Computed values

Compound; Space group; System; Method; Atomic volume [Å³ per atom]
Cs2CaH2F2; No. 139; at 2 GPa; r²SCAN; 21.1